ordered Sn₀.₁₂₅Si₀.₈₇₅C (P3m1, trigonal) ((0001) plane strained biaxially by +2.4%, remaining dimensions unchanged) was studied in PBEsol, where its hole conductivity effective mass (directional harmonic mean) equals 0.620 m₀, its elastic strain energy equals 20.64 meV atom⁻¹ and its mean in-plane normal stress in the tension-positive convention equals 11.89 GPa.
Within RPBE, Ta₂O₅ (tantalum pentoxide) (Cmmm, orthorhombic) (uniaxial [100] strain of +3%) is found to have a hole conductivity effective mass (directional harmonic mean) of 2.327 m₀, an elastic strain energy of 9.122 meV atom⁻¹ and a σ (uniaxial, tension positive) of 6.819 GPa.